First-principles data

Ru(0001) with O adatoms occupying 25% of the hcp hollow sites in a (2×2) array, reaction MoOCl4 → MoCl4* + O*, 1.01 nm² cell by r2SCAN+rVV10 (remark: not checked against measurements) → reaction energy (from the separated reactants to the adsorbed products) -3.34 eV
Mo(110) with a terrace Cl density of 3.6 per nm², etch step *MoCl3 + *Cl → MoCl4(g) (the Mo is an adatom, and takes Cl from the terrace), 1.12 nm² cell by RPBE//r2SCAN+rVV10 (remark: not checked against measurements; a structure isn't fully relaxed; its electronic state is in doubt) → reaction energy (to the adsorbed products, before desorption) -0.04 eV